[HSE06 at r2SCAN's lattice] cubic diamond (carbon), interstitial hydrogen next to a germanium substitutional, charge +1, C1 symmetry: mean distance from H to 2 C neighbours (for the defect's H, 96-site cell, one k-point) = 1.146 Å